compound & symmetry & system & method & remark & result \\
\hline
Ga$_{2}$Zn$_{2}$AuMg$_{11}$ & P1 & far configuration & LDA & - & electronic DOS in a window of about ±0.4 eV centered on the Fermi energy 0.376 states/eV per atom \\
Co$_{8}$RhS$_{8}$ & I4/mmm & manganese dopant on a cobalt site, sublattice concentration 1/16 & PBEsol & - & electronic DOS in a window of about ±0.4 eV centered on the Fermi energy 0.533 states/eV per atom; spin polarization near the Fermi level -3.24 %; total spin moment per cell 0.445 Bohr magnetons; maximum site-projected spin moment 0.515 Bohr magnetons \\
Pt$_{2}$Ir$_{7}$La$_{3}$ & C2/m & hafnium dopant on a lanthanum site (16-fold site), sublattice concentration 1/9 & optB88-vdW & - & electronic DOS in a window of about ±0.4 eV centered on the Fermi energy 0.782 states/eV per atom \\
WNbTiN$_{3}$ & P$\bar{6}$ & neutral vacancy on the niobium sublattice, supercell of 36 atoms & HSE12s & - & electronic DOS in a window of about ±0.4 eV centered on the Fermi energy 0.125 states/eV per atom \\
In$_{4}$IrBa & Pmma & lead dopant on an indium site (next to 2 Ir), sublattice concentration 1/16 & mBEEF & - & electronic DOS in a window of about ±0.4 eV centered on the Fermi energy 0.298 states/eV per atom \\
MoNb$_{2}$Ta$_{5}$C$_{8}$ & C2/m & neutral niobium-on-tantalum antisite defect (site 2 of 4), supercell of 32 atoms & PBEsol & - & electronic DOS in a window of about ±0.4 eV centered on the Fermi energy 0.330 states/eV per atom \\
YCo2P2 & P-3m1 & neutral Co vacancy, 30-atom cell & MS2 & - & electronic DOS in a window of about ±0.4 eV centered on the Fermi energy 0.665 states/eV per atom \\
SnAu$_{8}$Ca$_{2}$ & P$\bar{1}$ & - & HSE06 & - & electronic DOS in a window of about ±0.4 eV centered on the Fermi energy 0.277 states/eV per atom \\
Zr$_{4}$C$_{3}$P & R$\bar{3}$m & neutral nitrogen interstitial, supercell of 32 atoms & r2SCAN & - & electronic DOS in a window of about ±0.4 eV centered on the Fermi energy 0.174 states/eV per atom \\
CdTa$_{5}$S$_{12}$ & P$\bar{6}$2m & near pair & HSE06+D3(BJ) & - & electronic DOS in a window of about ±0.4 eV centered on the Fermi energy 0.430 states/eV per atom \\
6R-tantalum disulphide & - & selenium dopant on a tantalum site (site 2 of 2), sublattice concentration 1/8 & r²SCAN+D3(BJ) & - & electronic DOS in a window of about ±0.4 eV centered on the Fermi energy 0.380 states/eV per atom \\
Ir$_{2}$La$_{3}$ & R$\bar{3}$ & yttrium dopant on a lanthanum site (14-fold site), sublattice concentration 1/18 & PBEsol & - & electronic DOS in a window of about ±0.4 eV centered on the Fermi energy 0.792 states/eV per atom \\
Cu$_{4}$NiCo$_{7}$ & P3m1 & - & WC & - & electronic DOS in a window of about ±0.4 eV centered on the Fermi energy 0.863 states/eV per atom; spin polarization near the Fermi level -42.87 %; maximum site-projected spin moment 1.645 Bohr magnetons \\
Fe7Pt & Im-3m & - & PBEsol & - & electronic DOS in a window of about ±0.4 eV centered on the Fermi energy 0.793 states/eV per atom; spin polarization near the Fermi level -9.45 %; maximum site-projected spin moment 2.666 Bohr magnetons \\
SrPt3Si2 & P6/mmm & - & v2-sregTM & - & electronic DOS in a window of about ±0.4 eV centered on the Fermi energy 0.482 states/eV per atom \\
Ta2N & P-31m & B substituting for N (site 2 of 2), 1 in 9 & HSE06 & - & electronic DOS in a window of about ±0.4 eV centered on the Fermi energy 0.241 states/eV per atom \\
TiMnAgS$_{4}$ & Imma & neutral sulfur-on-silver antisite defect, supercell of 28 atoms & r2SCAN & - & electronic DOS in a window of about ±0.4 eV centered on the Fermi energy 0.263 states/eV per atom; spin polarization near the Fermi level 25.56 %; total spin moment per cell 0.834 Bohr magnetons; maximum site-projected spin moment 3.478 Bohr magnetons \\
Cu2ZnSnO4 & Pmm2 & Mg substituting for Cu (site 1 of 2), 1 in 8 & LDA & doubtful: the cells may differ in a second way, such as a distortion that only some of them made, so their differences needn't come from the stated change & electronic DOS in a window of about ±0.4 eV centered on the Fermi energy 0.383 states/eV per atom \\
Al$_{4}$CuAg$_{2}$ & Imm2 & neutral vacancy on the silver sublattice (next to 2 Ag, 9 Al and 1 Cu), supercell of 35 atoms & HSE06 & - & electronic DOS in a window of about ±0.4 eV centered on the Fermi energy 0.294 states/eV per atom \\
Sn$_{3}$TaTe$_{5}$SSe$_{2}$ & Pm & - & LDA & - & electronic DOS in a window of about ±0.4 eV centered on the Fermi energy 0.441 states/eV per atom \\
PdCuSn4 & Fmmm & neutral B interstitial, 24-atom cell & HISS & - & electronic DOS in a window of about ±0.4 eV centered on the Fermi energy 0.324 states/eV per atom \\
W3Mo4 & I4/mmm & neutral Mo vacancy (site 2 of 2), 35-atom cell & HISS & - & electronic DOS in a window of about ±0.4 eV centered on the Fermi energy 0.399 states/eV per atom \\
AuCu6Ga & P-6m2 & neutral Cu vacancy (site 2 of 2), 24-atom cell & LDA & - & electronic DOS in a window of about ±0.4 eV centered on the Fermi energy 0.287 states/eV per atom \\
GaCo$_{2}$Fe & Fm$\bar{3}$m & tantalum dopant on a gallium site, sublattice concentration 1/8 & r2SCAN & - & electronic DOS in a window of about ±0.4 eV centered on the Fermi energy 0.355 states/eV per atom; spin polarization near the Fermi level 2.86 %; total spin moment per cell 42.08 Bohr magnetons; maximum site-projected spin moment 3.033 Bohr magnetons \\